Simulation summary

With r2SCAN ΔSCF, we obtain for an In atom (neighbours O at 2.06, 2.08 and 2.14 Å; H at 1.71 Å; nearest metal Zn at 3.16 Å; 1.71 Å from the defect) at interstitial H (charge -1; as H on metal; nearest metals In at 1.7 Å, Zn at 2.8 Å, Ga at 3.6 Å and Ga at 3.8 Å) in a-InGaZnO4 at a low density of 4.75 g/cm³ (remark: not checked against measurements; a learned potential made the glass; usually not the lowest form at this charge; without the cell's charged background, about 0.2 eV higher per unit of positive charge) a core-electron binding energy shift ΔCEBE of In 3d from the In mean in the defect-free film of -0.25 eV.

Calculations on the Hg_In defect in bixbyite In2O3 (charge +1, on the In site with 6 O at 2.13 to 2.23 Å, atom: In with 6 O at 2.11 to 2.27 Å, 3.4 Å from the defect) with HSE06 ΔSCF on r2SCAN geometries (remark: such values missed their lab check, which had only other elements) yield an In 3d binding energy shift with respect to the corresponding site in the pristine bulk of 0.52 eV and an In 3d XPS chemical shift vs. the mean of all indium sites in the defect-free crystal of 0.53 eV.